PBEsol predicts that In₂AuNi₅ [No. 139] (remark: doubtful) has a spin polarisation near the Fermi level of -18.00 %.
r2SCAN predicts that NiAg₉Ta₂ [No. 123] has a spin polarisation near the Fermi level of 14.14 % and a largest spin moment on one atom of 1.410 μB.
LAK gives Mn3Si [Pm-3n] a spin polarisation near the Fermi level of -63.44 % and a largest spin moment on one atom of 3.790 μB. Experiment gives Mn3Si (Heusler type, Fm-3m) an ordered moment of 2 μB (for Mn, Mn I site, approximate).
PBEsol gives Heusler NbCo2Al [Fm-3m] (at 4 GPa) (remark: doubtful) a spin polarisation near the Fermi level of 31.86 %.